{"formula": "Ba2OSnSr", "sg": "P4/mmm", "xc": "r²SCAN", "volume [Å³/atom]": 31.0}
{"formula": "Se6TiV2", "case": "neutral titanium on the vanadium site in a sheet, 27 atoms per supercell", "xc": "MS-B86bl", "remark": "doubtful", "work function [eV]": 5.41}
{"formula": "Au7CuIn2Sb2", "sg": "Fmmm", "case": "gold-site zinc (6-fold site), 1 out of 14", "xc": "GGA-PBEsol", "remark": "doubtful", "substitution energy [eV]": 0.47}
{"formula": "HfO8TiW2(001) surface", "sg": "Immm", "case": "thickness t = 3.4 Å", "xc": "BEEF-vdW", "remark": "doubtful: it includes the strain energy of another functional's geometry", "surface energy [J/m2]": 1.31}
{"formula": "BrHIY", "case": "neutral vacancy on the yttrium sublattice in a sheet, 36 atoms per supercell", "xc": "GGA-PBEsol", "remark": "doubtful", "electron affinity [eV]": 5.41}
{"formula": "Si8Ti7V", "sg": "Pmmm", "case": "titanium-site manganese (site 5 of 5), 1 out of 14", "xc": "optB86b-vdW", "density of states within about 0.4 eV of the Fermi level [states/eV per atom]": 0.669, "spin polarisation near the Fermi level [%]": 0.40, "net spin moment of the cell [μB]": 2.874, "largest spin moment on one atom [μB]": 2.465}
{"formula": "CoS3V", "sg": "P2_1/m", "case": "neutral vanadium on the cobalt site, 30 atoms per supercell", "xc": "r²SCAN+rVV10", "remark": "doubtful", "mean outward shift of the defect site's first shell of neighbours [Å]": 0.099, "largest shift of a host atom [Å]": 0.212}
{"formula": "GeSi3Sn2", "sg": "P3m1", "case": "silicon-site lead (site 5 of 6), 1 out of 18", "xc": "r²SCAN", "lattice constant a [Å]": 4.132, "lattice constant c [Å]": 20.75, "mean distance from the doped site to its 4 nearest neighbours [Å]": 2.746, "change in volume per atom [%]": 1.943}
{"formula": "As3Ge2Mg2Sb", "sg": "C2", "xc": "r²SCAN", "hole mass (harmonic mean over directions) [m_e]": 0.167, "energy of mixing from MgGeAs2 and MgGeSb2 in the I-42d structure [meV/atom]": 13.12}
{"formula": "RuSiY(010) surface", "sg": "Pnma", "case": "thickness t = 6.4 Å", "xc": "BEEF-vdW", "calculated band gap [eV]": 0.00}
{"formula": "AlCu3Pt4", "sg": "C2/m", "case": "platinum-site cobalt, 1 out of 16", "xc": "r²SCAN", "substitution energy [eV]": 0.93}
{"formula": "AgAu3Ti2", "sg": "Imma", "xc": "AM05", "remark": "doubtful: it includes the strain energy of another functional's geometry", "formation energy [eV/atom]": -0.29}